Computed values

ThHf2N3 (P-3m1) was studied in r2SCAN meta-GGA, where its calculated density equals 13.19 g cm⁻³, its energy relative to competing phases equals 16 meV/atom, its cohesive energy equals 7.34 eV atom⁻¹ and its electronic density of states at the Fermi level N(E_F) equals 0.28 per eV per atom.
Within HSE06 hybrid DFT, La4MgSi3O13 (P63) is found to have a calculated smallest valence-to-conduction band separation at the same k-point of 6.37 eV and a calculated E_g^SOC of 6.35 eV.
The (321) face of Th2Ge (I4/mcm) was studied in r2SCAN+rVV10, where its E_surf equals 1.62 J/m².
Within HSE06 hybrid DFT, HfZrO4 (P21/c) is found to have a calculated smallest valence-to-conduction band separation at the same k-point of 5.39 eV.